First-principles data

Compound & Symmetry & Method & Result \\
\hline
Ho5Co4Si14 & #14 & r²SCAN & resistivity–mean free path product along the worst axis 126 ×10⁻¹⁶ Ω m²; spin polarization P of the electric current 19 % \\
BaVO2(PO4) & #14 & r²SCAN & C44 42.0 GPa; C55 37.9 GPa; C66 29.5 GPa; C15 8.3 GPa; C25 -0.7 GPa; C35 3.3 GPa \\
MgRh2Ga & Fm-3m & r²SCAN & ε1 at 633 nm -1.4; imaginary dielectric function ε2(633 nm) 16 \\
Sr5Ca5Mg2 & #12 & r²SCAN & C46 0.1 GPa \\
Y5Sc4 & #139 & r²SCAN & logarithmic derivative of the magnetic moment with respect to volume 0.74; bulk modulus under hydrostatic loading 43.2 GPa \\
ZnIn6Sn2 & #12 & r²SCAN & density of states at the Fermi energy including spin-orbit interaction 0.42 per eV per atom \\
PoS2 & #12 & r2SCAN shifted to the HSE06 gap + spin-orbit coupling & static refractive index n(0) 3.44; ε∞ 11.9; refractive index n (λ = 589 nm) 4.83; birefringence in the long-wavelength limit 1.156; optical anisotropy Δn (589 nm) 2.588; direct absorption onset at α = 1 μm⁻¹ 1.37 eV \\
Y12Ni6Au & #204 & r²SCAN & minimum Ni–Ni interatomic distance 2.36 angstrom; distance between the nearest yttrium and nickel atoms 2.66 angstrom; distance between the nearest yttrium and gold atoms 3.41 angstrom \\
Fe2RuGaC & #123 & r2SCAN + spin-orbit coupling & MCA constant 2.39 MJ/m³; magnetic anisotropy energy (MAE) 0.44 meV per magnetic atom \\
NaBi2IrO6 & P21/c & r²SCAN & principal component of the electric field gradient at the sodium site 1.10 ×10²¹ V/m²; sodium electric field gradient (EFG) asymmetry parameter 0.90; Na NQCC (absolute value) 2.76 MHz; highest-frequency Na NQR line 1.55 MHz; principal component of the electric field gradient at the bismuth site -31.2 ×10²¹ V/m²; bismuth electric field gradient (EFG) asymmetry parameter 0.27 \\
Pt3TeS8 & #166 & r2SCAN+rVV10 & mean energy of the filled sulfur 3p states measured from the valence band edge -3.98 eV \\
BiMgSe2I & #12 & r2SCAN+rVV10 shifted to the HSE06 gap & n(589 nm) at 36° from c 3.00; RI at 589 nm (vibration direction 38° from a) 3.40; refractive index for 589 nm light polarised parallel to the b-axis 3.41 \\